First-principles data

r2SCAN+SOC run on AlPd12Mg3 (No. 123), neutral antisite Al on the Mg sublattice (Al(Mg)) (site 2 of 2), 32-atom cell finished: electronic DOS in a window of about ±0.4 eV centered on the Fermi energy = 0.775 states/eV per atom
SCAN run on Ag2AuVS4 (I-42m), neutral V-on-Au antisite, 32-atom cell finished: electronic DOS in a window of about ±0.4 eV centered on the Fermi energy = 0.247 states/eV per atom, spin polarization around the Fermi energy = 57.85 %, total magnetization of the cell = 4.005 μ_B, largest local spin magnetic moment μ_spin = 1.965 μ_B
r2SCAN meta-GGA run on ordered In0.5Ga0.5As (No. 38) finished: electronic DOS in a window of about ±0.4 eV centered on the Fermi energy = 0.326 states/eV per atom
r2SCAN meta-GGA run on InCu2O4 (No. 88) finished: electronic DOS in a window of about ±0.4 eV centered on the Fermi energy = 0.267 states/eV per atom, spin polarization around the Fermi energy = 84.82 %, largest local spin magnetic moment μ_spin = 0.332 μ_B
r2SCAN meta-GGA run on Hf3Si2 (No. 127), Al-for-Si substitution (Al(Si)), 1 in 12 finished: electronic DOS in a window of about ±0.4 eV centered on the Fermi energy = 0.628 states/eV per atom
vdW-DF3-opt1 run on filled β-Mn-type Pd2Mo3N finished: electronic DOS in a window of about ±0.4 eV centered on the Fermi energy = 0.554 states/eV per atom
vdW-DF-C09 run on MgCu3Zn9 (P-1), neutral Mg-on-Zn antisite (14-fold site), 26-atom cell finished: electronic DOS in a window of about ±0.4 eV centered on the Fermi energy = 0.275 states/eV per atom
r2SCAN meta-GGA run on Ca2ScPd4Ge3 (P-4m2), neutral Ge-on-Pd antisite (site 1 of 3), 30-atom cell finished: electronic DOS in a window of about ±0.4 eV centered on the Fermi energy = 0.508 states/eV per atom
r2SCAN+rVV10 run on MoCrTi2C4 (No. 2), neutral vacant Ti site (Va(Ti)), 32-atom cell finished: electronic DOS in a window of about ±0.4 eV centered on the Fermi energy = 0.343 states/eV per atom, spin polarization around the Fermi energy = 2.35 %, total magnetization of the cell = 0.114 μ_B, largest local spin magnetic moment μ_spin = 1.836 μ_B
r2SCAN meta-GGA run on Si4C3Ge (No. 25) finished: electronic DOS in a window of about ±0.4 eV centered on the Fermi energy = 0.094 states/eV per atom
r2SCAN meta-GGA run on ScPtGa (P31m), Ge substituting for Ga, 1 in 9 finished: electronic DOS in a window of about ±0.4 eV centered on the Fermi energy = 0.512 states/eV per atom
HSE06 hybrid DFT run on Sc3HfC2S2 (P3m1) finished: electronic DOS in a window of about ±0.4 eV centered on the Fermi energy = 0.218 states/eV per atom
DFT (PBEsol) run on Ti8N3O (No. 12), P-for-N substitution (P(N)) (site 1 of 2), 1 in 9 finished: electronic DOS in a window of about ±0.4 eV centered on the Fermi energy = 0.729 states/eV per atom
rev-vdW-DF2 run on Sn2HfS2TeSe3 (No. 8) finished: electronic DOS in a window of about ±0.4 eV centered on the Fermi energy = 0.242 states/eV per atom, mixing enthalpy with respect to Cm HfSn2S2Se4 and Cm HfSn2S2Te4 = -3.037 meV atom⁻¹
r2SCAN meta-GGA run on W2MoCo3 (Pmm2) finished: electronic DOS in a window of about ±0.4 eV centered on the Fermi energy = 1.099 states/eV per atom
HSEsol run on Pt9Ti2Ge (No. 123), Au-for-Pt substitution (Au(Pt)) (site 1 of 4), 1 in 18 finished: electronic DOS in a window of about ±0.4 eV centered on the Fermi energy = 0.311 states/eV per atom
DFT (PBEsol) run on FeRuBa2O6 (No. 225), Os-for-Fe substitution (Os(Fe)), 1 in 4 (remark: not the ground state; doubtful) finished: electronic DOS in a window of about ±0.4 eV centered on the Fermi energy = 0.468 states/eV per atom, spin polarization around the Fermi energy = 20.28 %, total magnetization of the cell = 21.35 μ_B
r2SCAN meta-GGA run on TiIrGe (P-62c), Hf substituting for Ti, 1 in 12 finished: electronic DOS in a window of about ±0.4 eV centered on the Fermi energy = 0.367 states/eV per atom
HSEsol run on NiCoCuS4 (No. 74) finished: electronic DOS in a window of about ±0.4 eV centered on the Fermi energy = 0.138 states/eV per atom
r2SCAN meta-GGA run on Bi2Au3Mg8 (No. 65) finished: electronic DOS in a window of about ±0.4 eV centered on the Fermi energy = 0.254 states/eV per atom
SCAN+rVV10 run on AlIrSc2 (No. 123) finished: electronic DOS in a window of about ±0.4 eV centered on the Fermi energy = 0.438 states/eV per atom
MVS run on ordered MoVS1.5Se2.5 (No. 6), Nb-for-Mo substitution (Nb(Mo)) (next to 4 S and 2 Se), 1 in 4 (remark: doubtful: the cells may be in different spin or electronic states, so their differences needn't come from the stated change) finished: electronic DOS in a window of about ±0.4 eV centered on the Fermi energy = 0.442 states/eV per atom, total magnetization of the cell = 3.611 μ_B
AM05 run on Zr2Al4C5 (No. 166), Au-for-Zr substitution (Au(Zr)), 1 in 8 finished: electronic DOS in a window of about ±0.4 eV centered on the Fermi energy = 0.220 states/eV per atom
rev-vdW-DF2 run on W4C3 (No. 139), P-for-C substitution (P(C)) (site 2 of 2), 1 in 15 finished: electronic DOS in a window of about ±0.4 eV centered on the Fermi energy = 0.427 states/eV per atom